Computed values

DFT-LDA run on trigonal Cs3Rb3Bi2 (P3m1, trigonal) finished: density of states within about 0.2 eV of the Fermi energy = 0.717 states/eV per atom
OFR2 run on A15 Ti3Ir, [001] axis strained uniaxially by +2% finished: density of states within about 0.2 eV of the Fermi energy = 1.314 states/eV per atom